Task: estimate the HSE06 on r²SCAN geometries result for an O atom (neighbours Zn at 1.98 Å (which has 4 O), In at 2.05 Å (4 O), In at 2.11 Å (5 O); 2.74 Å from the defect) at an O vacancy (charge +1; the missing O was bonded to 1 In and 2 Ga; nearest metals Ga at 1.7 Å, In at 1.8 Å, Ga at 2.5 Å, Zn at 3.4 Å and In at 3.4 Å) in a-InGaZnO4 (low density, 5.53 g/cc) (remark: not checked against measurements; a learned potential made the glass; this form is never the stable one in HSE06).
Answer: one-third of the trace of the ¹⁷O hyperfine tensor -43.7 MHz, smallest-magnitude principal value of the ¹⁷O hyperfine tensor -26.3 MHz, principal ¹⁷O hyperfine coupling constant of intermediate magnitude -26.6 MHz and largest-magnitude ¹⁷O A-tensor principal component -78.2 MHz